First-principles data

Hf2SnSSe5 (No. 8), Se-site P (site 3 of 3), sublattice concentration 1/30; rVV10; substitutional energy 1.79 eV
MgZnCdSe2Te (No. 36); r2SCAN; hole effective mass (harmonic mean over directions) 0.354 m_e; energy of mixing ΔE_mix (reference states: MgZn2Se2Te and MgCd2Se2Te, both in space group Cmc21) -6.965 meV/atom
KNaNb2O6 (Pm), Cl substituting for O (site 1 of 6), 1 in 24; HSE06; calculated largest spacing between adjacent energy levels near the Fermi level 2.839 eV; calculated highest occupied to lowest unoccupied eigenvalue gap 0.000 eV
CrNiP(001) slab (No. 62), 6.7 Å thick film; PBEsol (remark: not the ground state); electronic density of states near the Fermi level (within about 0.2 eV) 0.832 states/eV per atom; spin polarisation in the vicinity of the Fermi level 16.92 %; maximum site-projected spin moment 2.736 Bohr magnetons
Sc5Ag4Zn(101) slab (No. 123), 13.2 Å thick film; SOGGA; electronic density of states near the Fermi level (within about 0.2 eV) 1.068 states/eV per atom
BeHgS2(11-20) slab (No. 160), 9.3 Å thick film; HSE06; ionisation energy 6.23 eV
IrGe(100) slab (No. 62), 5.6 Å thick film; SOGGA (remark: doubtful); electronic density of states near the Fermi level (within about 0.2 eV) 0.721 states/eV per atom
Hf4MoPd3 (No. 123), neutral vacant Hf site (8-fold site), supercell of 32 atoms; MGGAC; electronic density of states near the Fermi level (within about 0.4 eV) 0.788 states/eV per atom
CdZnS2 (P-4m2), (100) surface, 5.9 Å film; PET-OMat-S (machine-learned potential); surface formation energy 0.40 J m⁻²
HfTiAl2 (P4/mmm), neutral H interstitial, 32-atom cell, from the pure elements; rMS-RPBEl (remark: doubtful: it includes the strain energy of another functional's geometry); formation enthalpy 0.11 eV
Ag4Cu(001) slab (No. 63), 4.0 Å thick film; HSE06 (remark: doubtful: it includes the strain energy of another functional's geometry); surface formation energy 0.91 J m⁻²
Hg3Se2Te(010) slab (No. 9), 13.3 Å thick film; Stillinger-Weber (force field); surface formation energy 0.48 J m⁻²
Ca2Cu3InGa4 (No. 115), neutral Ga-on-Ca antisite defect, supercell of 30 atoms; HSE06; electronic density of states near the Fermi level (within about 0.4 eV) 0.348 states/eV per atom
MgAlNO (No. 29), Mg-site Cu, sublattice concentration 1/8; vdW-DF-cx+U; net spin magnetization integrated over the cell 1 Bohr magnetons; maximum site-projected spin moment 0.681 Bohr magnetons
Sn2S3 (ditin trisulfide), S-site Cl (2-fold site) in a sheet, sublattice concentration 1/18; PBEsol; workfunction 4.59 eV
Ba2ScBiO2Te3 (No. 8); HSE06; calculated band-gap energy 2.54 eV